Calculated properties

formula, space group, theory, remark, result
SrY2RhO6, P21/c, r2SCAN, -, mean spins with what they induce (Rh) 1 μB
Zr2CoP, "Amm2, orthorhombic", r2SCAN, "With all its spins parallel, the crystal lies 15 meV per spin above this order in r2SCAN, which is far less than in the model. So its spins don't follow the model, and none of these values can be relied on", mean spins with what they induce (Co) 1.43 μB
Sm2MnTiO6, "P21/c, monoclinic", r2SCAN+U, -, mean spins with what they induce (Mn) 5 μB
MnPtHfO6, "P42nm, tetragonal", r2SCAN+U, -, mean spins with what they induce (Mn) 3 μB
Co2ZnGa2, "P4/mbm, tetragonal", r2SCAN, -, mean spins with what they induce (Co) 0.88 μB
ScMgSi, "Pnma, orthorhombic", r2SCAN, -, mean spins with what they induce (Sc) 0.31 μB
Sr3Co4Si4, "I-43m, cubic", r2SCAN, "With all its spins parallel, the crystal lies 9.1 meV per spin above this order in r2SCAN, which is far less than in the model. So its spins don't follow the model, and none of these values can be relied on", mean spins with what they induce (Co) 0.81 μB
GdO2, "C2/m, monoclinic", r2SCAN, -, mean spins with what they induce (Gd) 7 μB
Zn3MnF8, "Cm, monoclinic", r2SCAN+U, -, mean spins with what they induce (Mn) 5 μB
Sr3Fe2GaO9, "P-3m1, trigonal", r2SCAN, -, mean spins with what they induce (Fe) 3.49 μB
Tl2FePd3S6, "P-3m1, trigonal", r2SCAN, -, mean spins with what they induce (Fe) 2 μB
Li2GeVO5, "P4/nmm, tetragonal", r2SCAN+U, -, mean spins with what they induce (V) 1 μB
MnC6N2H4Br2, "P21, monoclinic", r2SCAN+rVV10, -, mean spins with what they induce (Mn) 5 μB
FeInO, P4/mmm, r2SCAN, "With all its spins parallel, the crystal lies 21 meV per spin above this order in r2SCAN+rVV10, which is far more than in the model. So its spins don't follow the model, and none of these values can be relied on", mean spins with what they induce (Fe) 3.75 μB
BaAlRuO6, "P312, trigonal", r2SCAN, -, mean spins with what they induce (Ru) 1 μB
CoMn4O8, "R-3m, rhombohedral", r2SCAN, -, mean spins with what they induce (Co) 2.88 μB
LaTiSb2, "P4/nmm, tetragonal", r2SCAN, -, mean spins with what they induce (Ti) 1.23 μB
Ti2PdPt, "P4/mmm, tetragonal", r2SCAN, -, mean spins with what they induce (Ti) 0.78 μB
KCu(CO3)F, Pmc21, r2SCAN+U, -, mean spins with what they induce (Cu) 1 μB
AgMg2WO6, "P1, triclinic", r2SCAN, -, mean spins with what they induce (Ag) 1 μB
MnInF5, "C2/c, monoclinic", r2SCAN+U, -, mean spins with what they induce (Mn) 5 μB
NaCo(SO4)2, C2/m, r2SCAN+U, -, mean spins with what they induce (Co) 4 μB
C4H6MnO5, Pna21, r2SCAN+U+rVV10, -, mean spins with what they induce (Mn) 5 μB
Y2Fe2O7, "Fd-3m, cubic", r2SCAN, -, mean spins with what they induce (Fe) 3.99 μB